DFT results

Ba3Ge2N2 (space group P21/m), (20-1) surface
functional: RPBE
energy of adsorption of N2 (GGA-RPBE): -0.30 eV